crystal  space group  theory  remark  net magnetic moment μ [μ_B/atom]
V-Ag compound VAg₃  No. 139  WC  not the ground state  0.69